{"compound": "TbFe2Ge2", "space_group": "I4/mmm", "method": "r²SCAN", "ΔHf [eV atom⁻¹]": -0.48}